{"formula": "HfTiPt₂Se₈", "case": "Ga atom occupying a Pt lattice site (GaPt) (site 1 of 2) in a sheet, 1 out of 4", "xc": "DFT (PBEsol)", "work function [eV]": 5.53}
{"formula": "SrRh₂As₂", "sg": "P2₁/c, #14", "case": "Y atom occupying a Sr lattice site (YSr), 1 out of 8", "xc": "DFT (PBEsol)", "near-Fermi-level density of states (DOS, window half-width ≈ 0.4 eV) [states/eV per atom]": 0.468}